Formula; Symmetry; System; Functional; Alloy formation energy relative to the end members [meV per atom]; Interaction parameter Ω [eV per shared site]; Calculated density [g/cc]; Volume expansion relative to Vegard's rule [%]
ZnSe0.109S0.891; F-43m; random alloy; r²SCAN; 3.2; 0.067; 4.28; -0.1